Calculations on FeCo3Ni3 (space group R3m, #160) with MACE-MPA-0 (machine-learned potential) (remark: without LO-TO splitting) yield a highest Γ-point phonon frequency of 260 1/cm.

With r2SCAN+D3(BJ), we obtain for gray Se (remark: without LO-TO splitting) a highest Γ-point phonon frequency of 234 1/cm. In the lab, it shows a highest zone-centre phonon of 237 cm⁻¹ (trigonal, A1 mode, Raman scattering).

With PET-MAD-S 1.6 (machine-learned potential), we obtain for Cs2Rb2HgSb2 (space group R-3m, #166) (remark: without LO-TO splitting) a highest Γ-point phonon frequency of 191 1/cm.

With MACE-MPA-0 (machine-learned potential), we obtain for Pb5Ge3O8 (space group Cm, #8) (remark: without LO-TO splitting) a highest Γ-point phonon frequency of 518 1/cm.